Simulation summary

[r2SCAN meta-GGA] Zn₂Sn [Imm2, No. 44]: width of the photon-energy range with hyperbolic dispersion = 0.00 eV, absorptive part ε_2 of the interband dielectric function averaged from 800 to 2500 nm = 74
[r2SCAN meta-GGA] MgCu₃Si₂ [Immm, No. 71]: width of the photon-energy range with hyperbolic dispersion = 0.00 eV, absorptive part ε_2 of the interband dielectric function averaged from 800 to 2500 nm = 39
[r2SCAN meta-GGA] Ba₃ZnGa₂ [Cmmm, No. 65]: width of the photon-energy range with hyperbolic dispersion = 0.00 eV, absorptive part ε_2 of the interband dielectric function averaged from 800 to 2500 nm = 33
[r2SCAN meta-GGA] Lu₃Ru₂Pd [P4/mmm, No. 123]: width of the photon-energy range with hyperbolic dispersion = 0.00 eV, absorptive part ε_2 of the interband dielectric function averaged from 800 to 2500 nm = 30